DFT results

Formula & Symmetry & Case & Method & Result \\
\hline
intermetallic WMoCuAl5 & P4/mmm & neutral Al-on-W antisite (Al_{W}), supercell size: 32 atoms, reference: pure elements & GGA-PBEsol & formation energy 1.5 eV \\
ZrGe2O6 & - & slab model of the (10-11) surface, slab thickness of about 12 Å, indexed in the ordered cell, O atoms nearest the surface replaced with S & r²SCAN & electron affinity 3.8 eV \\